Calculated properties

Formula, Functional, Remark, Result
isolated Cr adatom at the B-type step (triangular microfacet) on Pd(111), transition-state theory on PBEsol, "the same calculation in r2SCAN+rVV10 missed its lab check on barriers; the adatom is metastable, as it's lower once it enters or rearranges the surface", per-path rate constant for adatom hopping on the terrace at 25 °C 9.8e+10 s⁻¹
isolated Cr adatom at a close-packed step edge of Al(100), transition-state theory on r2SCAN+rVV10, this method missed its lab check on barriers, per-path rate constant for adatom hopping on the terrace at 25 °C 58 s⁻¹; per-path rate constant for adatom hopping on the terrace at 100 °C 8900 s⁻¹; per-path rate constant for adatom hopping on the terrace at 250 °C 2.8e+06 s⁻¹; per-path rate constant for adatom hopping on the terrace at 400 °C 6.6e+07 s⁻¹
single Sn adatom at an A step (with a square microfacet) of Ru(0001), transition-state theory on r2SCAN+rVV10 with PBEsol's prefactor, "this method missed its lab check on barriers; the slab's magnetism may be an artefact; only a scale, as the barrier is under 3 kT", per-path rate constant for adatom hopping on the terrace at 400 °C 1.3e+11 s⁻¹
one adsorbed Ir atom at a B-type step (triangular microfacet) of Ir(111) with an alternating Ir–Co step edge, transition-state theory on r2SCAN+rVV10 with PBEsol's prefactor, "this method missed its lab check on barriers; the adatom is metastable, as it's lower once it enters or rearranges the surface; the added element's arrangement is assumed", per-path rate constant for adatom hopping on the terrace at 25 °C 1.1e+06 s⁻¹; per-path rate constant for adatom hopping on the terrace at 100 °C 2.1e+07 s⁻¹; per-path rate constant for adatom hopping on the terrace at 250 °C 6e+08 s⁻¹; per-path rate constant for adatom hopping on the terrace at 400 °C 3.9e+09 s⁻¹
single Pd adatom at an A step (with a square microfacet) of Rh(111), transition-state theory on RPBE with PBEsol's prefactor, "the same calculation in r2SCAN+rVV10 missed its lab check on barriers; only a scale, as the barrier is under 3 kT", per-path rate constant for adatom hopping on the terrace at 250 °C 1.4e+11 s⁻¹; per-path rate constant for adatom hopping on the terrace at 400 °C 2.4e+11 s⁻¹
isolated Au adatom at the B-type step (triangular microfacet) on Ti(0001), transition-state theory on r2SCAN+rVV10 with PBEsol's prefactor, this method missed its lab check on barriers; the program warned about an electronic state, per-path rate constant for adatom hopping on the terrace at 25 °C 1.2e+10 s⁻¹; per-path rate constant for adatom hopping on the terrace at 100 °C 3.3e+10 s⁻¹